Simulation summary

[optB86b-vdW on r2SCAN geometries] V2N (P-31m), dissolved In, rich limits set by the pure elements or spontaneous vacancies, ignoring other compounds (remark: the same calculation in r2SCAN missed its lab check; this route is in doubt): equilibrium activation energy of diffusion by V vacancies, from its most stable site (V-rich) = 5.10 eV, equilibrium activation energy of diffusion by V vacancies, from its most stable site (N-rich) = 3.45 eV
[PBEsol on r2SCAN geometries] VN (vanadium mononitride) (#187), Li impurity, rich limits from the elemental reference phases or the onset of spontaneous vacancy formation, neglecting secondary compound phases (remark: the same calculation in r2SCAN missed its lab check; this route is in doubt): equilibrium activation energy of diffusion by V vacancies, from its most stable site (V-rich) = 6.54 eV, equilibrium activation energy of diffusion by V vacancies, from its most stable site (N-rich) = 3.78 eV